Calculated properties

Crystal, Space group, Case, measured, Theory, Remark, Result
digallium triselenide, I4₁md, "Cl at the Se position (3-fold site), substitution level 1/24", "undoped Ga2Se3 (β, Cc): band gap 1.98 eV (300 K, electrical)", r2SCAN+rVV10, -, calculated max. energy gap near EF 2.183 eV; calculated energy of the lowest unoccupied state relative to the highest occupied state 0.000 eV
Cd₄Zn₂S₅Se, P3m1, "neutral Cd vacancy defect (site 4 of 4), 36 atoms/cell", -, LDA, -, calculated max. energy gap near EF 0.679 eV; calculated energy of the lowest unoccupied state relative to the highest occupied state 0.000 eV
InSe3, P1, "Bi substituting for Se (site 6 of 6), 4.17% Bi", -, r2SCAN+D3(BJ), -, calculated max. energy gap near EF 0.750 eV; calculated energy of the lowest unoccupied state relative to the highest occupied state 0.000 eV
Zn₇S₅SeTe, R3m, "neutral Se-on-S antisite (site 1 of 5), 42 atoms/cell", -, HSE06, -, calculated max. energy gap near EF 1.246 eV; calculated energy of the lowest unoccupied state relative to the highest occupied state 1.246 eV
BaZrAs₂O₈, C2/m, "Y at the Ba position, substitution level 1/4", -, HISS, -, calculated max. energy gap near EF 6.277 eV; calculated energy of the lowest unoccupied state relative to the highest occupied state 0.000 eV
Ag₂ZnSnS₃Te, P1, -, -, HSE06, -, calculated max. energy gap near EF 0.936 eV; calculated energy of the lowest unoccupied state relative to the highest occupied state 0.936 eV
PNF2, Cmc21, -, -, TPSSh, -, calculated max. energy gap near EF 7.247 eV; calculated energy of the lowest unoccupied state relative to the highest occupied state 7.247 eV
Rb₂CoS₂, Ibam, "Cs at the Rb position, substitution level 1/12", -, HSE12, not the ground state, calculated max. energy gap near EF 3.530 eV; calculated energy of the lowest unoccupied state relative to the highest occupied state 3.530 eV; net μ_spin per cell 18 μB; maximum spin magnetic moment on a single atom 2.648 μB